DFT results

a capacitor stack at 0 V (film: wurtzite AlN (0001), both electrodes: N-terminated WN (0001)) (8 cation planes thick, NiAs-type WN strained to fit the film, abrupt single-domain model, at the interface that the polarization points away from) was studied in r²SCAN+rVV10 (remark: not checked against measurements; an electrode reconstructed), where its film–electrode spacing, measured from the outermost cations to the first electrode plane equals 2.08 Å, its buckling Δz of the first electrode plane equals 0.17 Å, its net charge of the nearer electrode half by Bader partitioning, normalised to interface area equals -2.60 e/nm², its Bader atomic charge averaged over the film's outermost N atoms equals -1.66 e and its max. height of film N above the film's terminating cation layer equals 0.65 Å.
the reaction in which HO2⁻ in water oxidizes the silicon–silicon bond of the Si model cluster SiH(SiH3)F-SiH3 (with 3 extra water molecules treated explicitly, 1 mol L⁻¹ etchant, oxidation via a multistep mechanism) was studied in LC-ωPBE-D3(BJ)/SMD//B3LYP-D4 (remark: this method missed its lab check; no saddle was found, so a constrained structure stands in for it), where its first transition-state free energy referenced to the reactants at infinite separation (silicon–oxygen bond formation, 25 °C) equals 23.5 kJ mol⁻¹.
Interstitial Si in zinc-blende ZnSe [F-43m] was studied in r²SCAN (remark: the spin is unsure; a lower state may be missing; the guest may have taken a host atom's site), where its unpaired electron count at charge +4 equals 0.0.
A substitutional S impurity neighboring O at an interstitial site in Si-I (charge +1, spin 1/2, about C1 symmetry, nucleus: Si with 4 Si at 2.35 to 2.36 Å, 3.66 Å from the atom with the most spin) was studied in r²SCAN on HSE06 geometries (remark: the isotropic part lacks core polarization), where its ²⁹Si a_iso equals -30.0 MHz and its anisotropic part b of the silicon-29 hyperfine interaction (where A∥ = a + 2b) equals -2.28 MHz.
the reaction cyclo[CCCHCHCH]* → CCHCHCHC* on Ru/Si-terminated CsCl-type RuSi(110) was studied in rev-vdW-DF2 (remark: not checked against measurements), where its reaction energy with each species adsorbed separately equals -0.08 eV.
Within DD-PBE0 on HSE06 geometries, F on O's site in monoclinic HfO2 [P21/c] (charge 0, spin 1/2, on the O site with 3 Hf at a mean 2.08 Å, about C1 symmetry, nucleus: Hf with 7 O at 2.05 to 2.24 Å, 3.38 Å from the atom with the most spin) is found to have a Voronoi atomic spin population ρ of 0.030 electrons.
the reaction cyclo[C(CH3)CH2CH2CHCH]* → MeCpH* + H* on Sc/Si-terminated ScSi(010) (axes c < a < b) (MeCpH: 1-methylcyclopentadiene) was studied in optB88-vdW//rev-vdW-DF2 (remark: the same calculation in rev-vdW-DF2 missed its lab check; the program warned about an electronic state; the barrier may be too low, as DFT didn't follow the whole path), where its energy barrier for the surface reaction from the adsorbed initial state equals 0.82 eV.
the dissociation of C4H6O4 into H⁺ and C4H5O4⁻ in aqueous solution (ligand, in any protonation state: succinate) was studied in PBE0-D3(BJ)/SMD//B3LYP-D4 with 12 explicit outer waters (remark: the method's mean absolute error on like measurements is 1.6 log units), where its pK_a at 25 °C equals 4.1.
Within rev-vdW-DF2 on r²SCAN+rVV10 geometries, one Nb atom on free-standing monolayer GaS with one S vacancy in the upper face (remark: not checked against measurements; the atom pulls one of the sheet's from its place; a trap on the path costs more to leave; from below, a trap on the path costs more to leave; leaving the opening costs more) is found to have a top-to-bottom penetration barrier (E_b) from the as-landed adsorbed state of 1.45 eV and an activation energy for passing through the sheet from below, starting from the landing site of 1.18 eV.
Substitutional Sc on the Al site in 2H-AlN was studied in DD-RSH-CAM (remark: less sure for a partly filled d or f shell; a charge may not be stable), where its acceptor level (0/1-) above E_v equals 6.37 eV and its acceptor level (0/1-) below E_c equals 0.02 eV.
Substitutional Si on the N site in wurtzite GaN (charge -1, atom: Si with 4 Ga at 2.19 to 2.20 Å, part of the defect) was studied in HSE06 ΔSCF on r²SCAN geometries (remark: such values missed their lab check; the frozen core may make Si's shifts 10 to 20% too large), where its ΔE_B(Si 2p) relative to Si_Ga (q = +1) equals -5.77 eV.
Within r²SCAN + dilute-defect thermodynamics, ZrSi [Cmcm] (off-stoichiometric, +0.2 at.% Si) (remark: this method missed its lab check on diffusion in compounds; a lower path may exist) is found to have an effective activation energy of Zr vacancy diffusion along the c axis at 300 °C (formation + migration) of 3.97 eV, an E_a = E_f + E_m for diffusion along [001] mediated by Si antisite-vacancy pairs at 300 °C, effective value of 3.14 eV and a Q_eff (Zr interstitial, ∥ c, 300 °C), formation plus migration of 11.11 eV.
An O atom (neighbours Zn at 1.99 Å (which has 4 O), In at 2.08 Å (5 O), In at 2.08 Å (5 O); 2.75 Å from the defect) at an O vacancy (charge 0; the missing O was bonded to 1 In and 2 Ga; nearest metals Ga at 1.6 Å, Ga at 1.6 Å, In at 2.1 Å, Zn at 3.2 Å and In at 3.2 Å) in amorphous 2:1:1 indium-gallium-zinc oxide (spectral broadening 1 eV, measured ZnO peak used as the energy calibration standard) was studied in r²SCAN with half a core hole (remark: such values missed their lab check; a learned potential made the glass), where its O K-edge absorption onset at a cross section of 0.25 Mb equals 530.78 eV, its intensity-weighted mean energy of the O K-edge absorption (528–548 eV) equals 537.92 eV, its 1st peak energy in O K-XANES (of 3 peaks) equals 532.7 eV, its position of the 2nd of 3 oxygen K-edge absorption peaks equals 535.2 eV and its energy of the 3rd of 3 absorption maxima at the oxygen K edge equals 537.2 eV.
Within HSE06, chromium adatom on free-standing monolayer hexagonal BN (remark: such values missed their lab check) is found to have a donor level (1+/0) above E_v of 1.65 eV and a (+1/0) transition level referenced to vacuum of -4.92 eV.
Within HSE06, Ni4HfP2 [P42/mnm] (r2SCAN-relaxed structure) is found to have a G/A (ballistic) across (001) of 0.620 ×10¹⁵ S/m², a G/A (ballistic) across (100) of 0.615 ×10¹⁵ S/m², a G/A (ballistic) across (110) of 0.653 ×10¹⁵ S/m², a G/A (ballistic) across (101) of 0.635 ×10¹⁵ S/m² and a G/A (ballistic) across (111) of 0.641 ×10¹⁵ S/m².
Within r²SCAN+rVV10//rev-vdW-DF2, C2H2* dissociation to CHC* and H* on the Ni/Si-terminated NiSi(111) surface with 13.0 preadsorbed Si atoms per nm² (cell cross-section 1.16 nm^2) (remark: not checked against measurements) is found to have a reaction energy with each species adsorbed separately of 0.60 eV.